When the Cl-Ga pair (Cl_O–Ga_Zr) in monoclinic ZrO2 (charge +1, spin 1/2, on the O site with 3 Zr at a mean 2.09 Å, about C1 symmetry) is calculated with r2SCAN on HSE06 geometries (remark: this charge is never the stable one), the total chlorine spin population is 0.02 electrons, the total gallium spin population is 0.00 electrons, the total oxygen spin population is 1.02 electrons and the total zirconium spin population is -0.03 electrons.